First-principles data

r²SCAN+rVV10 with HSE06 band edges predicts that Fm-3m ZrN(100) on Pmc21 AlGaN2(010) [wurtzite (10-10)] (remark: this method failed a lab check: a barrier's change between two metals on one substrate) has an electron barrier of 1.84 eV and a hole barrier of 2.55 eV.
r²SCAN+rVV10 with HSE06 band edges gives Im-3m Mo(110) on top of Pm-3m LaAlO3(110) (remark: this method failed a lab check: a barrier's change between two metals on one substrate) an electron barrier of 1.01 eV and a hole barrier of 3.86 eV.
r²SCAN+rVV10 with HSE06 band edges gives P42/mnm IrO2(101) on top of P63mc MgTe(10-10) (remark: this method failed a lab check: a barrier's change between two metals on one substrate) an electron barrier of 2.38 eV and a hole barrier of 0.732 eV.
r²SCAN+rVV10 with HSE06 band edges gives C2/m Ni3Sn4(001) on top of P-4m2 InGaSb2(001) [zincblende (100)] (remark: this method failed a lab check: a barrier's change between two metals on one substrate) an electron barrier of 0.129 eV and a hole barrier of -0.0161 eV.
r²SCAN+rVV10 with HSE06 band edges gives Fd-3m TiW(100) [bcc (100)] on top of Fm-3m CdF2(111), lattice match 2 (remark: this method failed a lab check: a barrier's change between two metals on one substrate) an electron barrier of 0.292 eV and a hole barrier of 4.93 eV.
r²SCAN+rVV10 with HSE06 band edges predicts that Fm-3m Au(111) on top of P-3m1 La2O2Se(01-11) (remark: this method failed a lab check: a barrier's change between two metals on one substrate) has an electron barrier of 1.93 eV and a hole barrier of 1.33 eV.
r²SCAN with HSE06 band edges predicts that a W contact to SiGe(110) has an electron barrier of 0.410 eV and a hole barrier of 0.624 eV.
r²SCAN+rVV10 with HSE06 band edges predicts that Fm-3m Pt(111) on Fm-3m CaS(100), fit 2 (remark: this method failed a lab check: a barrier's change between two metals on one substrate) has an electron barrier of 1.35 eV and a hole barrier of 2.05 eV.
r²SCAN+rVV10 with HSE06 band edges predicts that Pnma SrRuO3(010) on top of F-43m BeTe(100), lattice match 2 (remark: this method failed a lab check: a barrier's change between two metals on one substrate) has an electron barrier of 1.85 eV and a hole barrier of 0.537 eV.
r²SCAN+rVV10 with HSE06 band edges predicts that P63/mmc Cr2AlC(10-10) on top of F-43m LiZnP(110) (remark: this method failed a lab check: a barrier's change between two metals on one substrate) has an electron barrier of 0.964 eV and a hole barrier of 0.888 eV.
r²SCAN+rVV10 with HSE06 band edges gives Pbcn Mo2C(101) on top of R-3m CuAlO2(01-12) (remark: this method failed a lab check: a barrier's change between two metals on one substrate) an electron barrier of 2.02 eV and a hole barrier of 1.48 eV.
r²SCAN with HSE06 band edges predicts that a HfSi contact to ZnS(110) (remark: this method failed a lab check: a barrier's change between two contacts on one III–V crystal; this method failed a lab check: a barrier's change between two nitrides or other such compounds on Si or Ge) has an electron barrier of 0.241 eV and a hole barrier of 3.12 eV.
r²SCAN+rVV10 with HSE06 band edges gives P63/mmc Cr2AlC(0001) on top of P63mc AlN(11-20) (remark: this method failed a lab check: a barrier's change between two metals on one substrate) an electron barrier of 3.04 eV and a hole barrier of 2.61 eV.
r²SCAN+rVV10 with HSE06 band edges gives P-3m1 Ti2O(10-10) on Pm-3m BaSnO3(100) (remark: this method failed a lab check: a barrier's change between two metals on one substrate) an electron barrier of -0.329 eV and a hole barrier of 2.91 eV.
r²SCAN+rVV10 with HSE06 band edges predicts that Fm-3m YB12(110) on top of Fm-3m LiCl(100), lattice match 2 (remark: this method failed a lab check: a barrier's change between two metals on one substrate) has an electron barrier of 4.42 eV and a hole barrier of 3.47 eV.
r²SCAN+rVV10 with HSE06 band edges predicts that Fm-3m AcH2(111) on top of Fm-3m SrF2(111) (remark: this method failed a lab check: a barrier's change between two metals on one substrate) has an electron barrier of 1.43 eV and a hole barrier of 7.64 eV.
r²SCAN+rVV10 with HSE06 band edges predicts that Pm-3n Nb3Te(100) on top of P4/nmm WO3(001) (remark: this method failed a lab check: a barrier's change between two metals on one substrate) has an electron barrier of -0.886 eV and a hole barrier of 2.55 eV.
r²SCAN+rVV10 with HSE06 band edges predicts that Fm-3m HoAs(100) on top of Pm-3m ScF3(100) (remark: this method failed a lab check: a barrier's change between two metals on one substrate; 4f levels left out) has an electron barrier of 0.807 eV and a hole barrier of 7.99 eV.
r²SCAN+rVV10 with HSE06 band edges predicts that P4/nmm HfSiS(001) on top of Fm-3m LiH(100) (remark: this method failed a lab check: a barrier's change between two metals on one substrate) has an electron barrier of 3.28 eV and a hole barrier of 0.679 eV.
r²SCAN+rVV10 with HSE06 band edges predicts that P63/mmc NbSe2(0001) on top of F-43m ZnSe(100) (remark: this method failed a lab check: a barrier's change between two metals on one substrate) has an electron barrier of 2.17 eV and a hole barrier of 0.170 eV.
r²SCAN+rVV10 with HSE06 band edges gives P63/mmc C(0001) on top of P42/mnm SnO2(100) (remark: this method failed a lab check: a barrier's change between two metals on one substrate) an electron barrier of -0.266 eV and a hole barrier of 3.12 eV.
r²SCAN with HSE06 band edges gives a C49-TiSi2 contact to In2AsP(110) (remark: this method failed a lab check: a barrier's change between two contacts on one III–V crystal; this method failed a lab check: a barrier's change between two nitrides or other such compounds on Si or Ge) an electron barrier of 0.00127 eV and a hole barrier of 0.750 eV.
r²SCAN+rVV10 with HSE06 band edges gives Fm-3m Au(111) on top of Fm-3m HgF2(111), lattice match 2 (remark: this method failed a lab check: a barrier's change between two metals on one substrate) an electron barrier of 0.0763 eV and a hole barrier of 2.41 eV.
r²SCAN+rVV10 with HSE06 band edges predicts that Cmcm YGe(111) on top of Pna21 ZnCl2(100) (remark: this method failed a lab check: a barrier's change between two metals on one substrate) has an electron barrier of 1.53 eV and a hole barrier of 4.04 eV.
r²SCAN+rVV10 with HSE06 band edges predicts that Pm-3m FeRh(100) on top of Fm-3m SrS(100) (remark: this method failed a lab check: a barrier's change between two metals on one substrate) has an electron barrier of 0.746 eV and a hole barrier of 2.67 eV.
r²SCAN+rVV10 with HSE06 band edges gives Im-3m Nb(110) on top of Fm-3m NaCl(100) (remark: this method failed a lab check: a barrier's change between two metals on one substrate) an electron barrier of 1.75 eV and a hole barrier of 4.93 eV.
r²SCAN+rVV10 with HSE06 band edges gives Fm-3m Au(110) on top of P-62m SrP(10-10) (remark: this method failed a lab check: a barrier's change between two metals on one substrate) an electron barrier of 0.815 eV and a hole barrier of 0.321 eV.
r²SCAN with HSE06 band edges predicts that a TaN contact to BeTe(110) (remark: this method failed a lab check: a barrier's change between two contacts on one III–V crystal; this method failed a lab check: a barrier's change between two nitrides or other such compounds on Si or Ge) has an electron barrier of 1.99 eV and a hole barrier of 0.417 eV.
r²SCAN+rVV10 with HSE06 band edges gives I4/mmm ZrAl3(001) on top of Fm-3m CdF2(111) (remark: this method failed a lab check: a barrier's change between two metals on one substrate) an electron barrier of 0.0516 eV and a hole barrier of 5.17 eV.
r²SCAN+rVV10 with HSE06 band edges gives P63/mmc Ru(0001) on Fm-3m K2O(111) (remark: this method failed a lab check: a barrier's change between two metals on one substrate) an electron barrier of 2.59 eV and a hole barrier of 0.623 eV.
r²SCAN+rVV10 with HSE06 band edges gives Fm-3m Al(111) on top of Fm-3m K2Te(111) (remark: this method failed a lab check: a barrier's change between two metals on one substrate) an electron barrier of 1.14 eV and a hole barrier of 1.64 eV.
r²SCAN+rVV10 with HSE06 band edges gives the 1L HfSe2/Ga(010) interface (remark: this method failed a lab check: a barrier's change between two contacts, against spectra) an electron barrier of 0.219 eV and a hole barrier of 0.917 eV.